First-principles data

Hf₂SrSnO₆ (P4/mmm, No. 123) was studied in MACE-MPA-0 (machine-learned potential), where its lowest optical phonon at the zone centre (negative if imaginary) equals -139.3 cm⁻¹.